Simulation summary

compound & space group & case & theory & remark & smallest-magnitude principal value of the ¹¹⁵In hyperfine tensor [MHz] & indium-115 hyperfine tensor eigenvalue with the second-largest absolute value [MHz] & largest-magnitude principal value of the ¹¹⁵In hyperfine tensor [MHz] \\
\hline
bixbyite indium oxide & Ia-3 & N-F pair (N_O–F_i), charge -1, spin 1/2, about C1 symmetry, nucleus: In with 5 O at 2.12 to 2.27 Å and 1 F at 2.22 Å, 2.57 Å from the atom with the most spin & HSE06 hybrid DFT & a lower, rearranged state exists; the isotropic part lacks core polarization & -158 & -194 & -195 \\